Computed values

Task: estimate the r²SCAN result for a Zn atom (bonded to 4 O; 3.36 Å from the defect) at interstitial H (charge -1; as a hydroxyl; nearest metals Ga at 2.4 Å, Zn at 2.6 Å, In at 2.6 Å, Ga at 3.0 Å and Ga at 3.1 Å) in InGaZnO4 (amorphous, low density, 4.75 g/cm³) (remark: not checked against measurements; a learned potential made the glass; metals trap two of the electrons, and in HSE06 such forms are almost never as stable as charge +1; includes a lasting rearrangement of the glass; without the cell's charged background, about 0.2 eV higher per unit of positive charge; with the core hole its sign may differ).
Answer: initial-state contribution to the Zn 1s binding energy shift from the average over Zn atoms in the defect-free film -0.48 eV and Zn 1s binding energy shift in the initial-state approximation, relative to the same atom without the defect -0.10 eV

Task: estimate the HSE result for an O vacancy defect paired with an O vacancy defect in alpha-quartz SiO2 (space group P3_221, no. 154) (charge -1, spin 1/2, about C2 symmetry, nucleus: O with 2 Si at 1.59 to 1.66 Å, 3.27 Å from the atom with the most spin, mean of 2 alike).
Answer: ¹⁷O principal hyperfine coupling constant (smallest in magnitude) -14.5 MHz, intermediate-magnitude principal value of the ¹⁷O hyperfine tensor -15.0 MHz, largest-magnitude principal value of the ¹⁷O hyperfine tensor -18.1 MHz and core contribution to the ¹⁷O Fermi contact term 0.09 MHz